Within r2SCAN meta-GGA, tetragonal CuAg$_{2}$KO$_{4}$ (P4/mmm) is found to have a magnetic moment per atom of 0.0 μB/atom.
rhombohedral Li$_{2}$BeC$_{2}$O$_{6}$ (R3) was studied in HSE06 hybrid DFT, where its computed minimum direct energy gap equals 5.09 eV.
TlNi2Se3 (P-3m1) was studied in DFT (PBE), where its volumetric mass density equals 6.98 g cm⁻³, its E$_{hull}$ (compound itself excluded from the hull) equals -21 meV atom⁻¹, its cohesion energy equals 3.57 eV per atom and its DOS at the Fermi level equals 0.07 per eV per atom.
Within r2SCAN meta-GGA, orthorhombic Pd$_{2}$Mn (Pnma) is found to have a volumetric mass density of 9.98 g cm⁻³, an E$_{hull}$ (compound itself excluded from the hull) of -14 meV atom⁻¹, a cohesion energy of 4.26 eV per atom and a DOS at the Fermi level of 0.20 per eV per atom.